[rev-vdW-DF2] α-cristobalite SiO2(101) with 4.9 single silanols per nm², band of the Si-O stretch of OH bonded to Si (mixed with the bend of OH bonded to Si; motion of the slab's own bonds; 5 modes per cell) at the reacting site before the step O-H* + SiH2I2 → O-SiH2I* + HI, 1.6 nm² cell (remark: such values missed their lab check in r2SCAN+rVV10): intensity-weighted harmonic frequency ΣI_iω_i/ΣI_i = 894 cm-1